First-principles data

C vacancy with added H near the interface of SiO₂ on the polar faces of 4H-SiC, depth 3.8 Å in the 4H-SiC, SiO₂ on Si-face (0001), interface 1 / HSE (remark: one site in one model; this method missed its lab check) / +3/+1 trap level above the valence band edge of 4H-SiC: 0.60 eV / +1/0 trap level above the valence band edge of 4H-SiC: 1.91 eV